First-principles data

Crystal; Symmetry; System; Method; Remark; Result
FrAgCu2S2; C2/m, no. 12; -; BEEF-vdW; -; calculated band gap 2.02 eV
Ta2TiO6; C2/m, no. 12; C2/m chemical order, 67% hetero-pairs; DFT (LDA); doubtful: it includes the strain energy of another functional's geometry; E_f -3.31 eV/atom
Pt2In3; P-3m1, no. 164; -3% uniaxial strain parallel to [11-20]; DFT-PBEsol; -; mean atomic volume 19.6 Å³ per atom
NiPb4; P3_121, no. 152; at the lattice parameters of NiSn4; DFT-HSE06; -; electronic DOS in a window of about ±0.4 eV centered on the Fermi energy 0.369 states/eV per atom
Pb2Hg3SSe4; R3m; -; MACE-MPA-0 (machine-learned potential); doubtful: the cells may differ in a second way, such as a distortion that only some of them made, so their differences needn't come from the stated change; mean atomic volume 30.7 Å³ per atom
CuSn2Sb3; Cm, no. 8; +1% (001) biaxial strain, out-of-plane dimension fixed; DFT-r2SCAN; -; "electronic DOS in a window of about ±0.4 eV centered on the Fermi energy 0.203 states/eV per atom; strain energy per atom 2.141 meV per atom; average in-plane normal stress (+ tensile, − compressive) 1.126 GPa"
V2W4C3N3; P3m1; -; DFT-HSE06; -; E_f -0.40 eV/atom
Ni3Cu; Pmmn, no. 59; -; DFT-r2SCAN; -; "electronic DOS in a window of about ±0.4 eV centered on the Fermi energy 1.064 states/eV per atom; spin polarisation near the Fermi level -69.38 %; maximum atom-resolved spin moment 0.678 μB"
VSn3S7Se; P3m1, no. 156; -; DFT-r2SCAN; doubtful: it includes the strain energy of another functional's geometry; E_f -0.56 eV/atom
CoRhAs2; P-3m1, no. 164; -; DFT-HSE06; -; E_f -0.34 eV/atom
Ba2Ag2S2Se; C2/m; -; MACE-MPA-0+D3(BJ) (machine-learned potential); -; bulk elastic modulus 39 GPa
BaIrGa2; R-3m, no. 166; -; DFT-r2SCAN; -; "density ρ 8.208 g/cc; average nearest-neighbor distance ⟨dNN⟩ 2.773 angstrom; lattice constant a 4.303 angstrom; cell parameter along the c axis 17.75 angstrom; shortest Ir nearest-neighbor distance 2.550 angstrom"
Fe2CoNiB4; Cm, no. 8; -; DFT-r2SCAN; doubtful; mean atomic volume 7.8 Å³ per atom
Zr4Pt4SnGeSi2; Pm, no. 6; +2.4% uniaxial strain parallel to [001]; DFT-HSE06; -; "calculated Eg^dir 1.449 eV; mh* (harmonic average over directions) 0.415 m_0; strain energy per atom 6.807 meV per atom; longitudinal stress in uniaxial tension (+) or compression (−) 4.606 GPa"
AuAg2Sn4; C2/m; -; DFT (LDA); -; calculated band gap 0.00 eV
Y3InS6; Cmc2_1, no. 36; -; PET-MAD-S 1.6 (machine-learned potential); without LO-TO splitting; highest Γ-point phonon frequency 353 1/cm
AlGaTa2O8; Cm; -; DFT-PBEsol; -; E_f -2.77 eV/atom
C14H12N2S4; P-1, no. 2; at a pressure of 2 GPa; rVV10; -; mean atomic volume 10.1 Å³ per atom
BaMgAsF; P4/nmm, no. 129; -; DFT-HSE06; -; calculated Eg^dir 2.239 eV
CsTmS2; R-3m, no. 166; (0001)-plane biaxial strain: +2%; r²SCANh; -; maximum atom-resolved spin moment 1.822 μB
In2Al2SeS3; C2/m, no. 12; C2/m chemical order, 40% hetero-pairs; MACE-MPA-0 (machine-learned potential); -; ΔE relative to the Cm ordered structure (40% unlike pairs) 1.911 meV per atom
HfN; P63/mmc; -2.25% uniaxial strain along [0001]; HISS; -; "electronic DOS in a window of about ±0.2 eV centered on the Fermi energy 0.176 states/eV per atom; strain energy per atom 11.24 meV per atom; longitudinal stress in uniaxial tension (+) or compression (−) -14.28 GPa"
MnPtZn2; I4/mmm; at 3 GPa; SevenNet-l3i5 (machine-learned potential); -; "single-crystal elastic constant C44 72.61 GPa; isotropic Poisson ratio (VRH) 0.368; polycrystalline P-wave velocity 4.205 km/s; transverse wave speed cT in a polycrystalline solid 1.920 km/s; θD from elastic constants 268.0 K"
Ce2O2S; P-3m1; +3% biaxial strain in the (0001) plane; SevenNet-l3i5 (machine-learned potential); -; "strain energy per atom 15.23 meV per atom; average in-plane normal stress (+ tensile, − compressive) 4.193 GPa"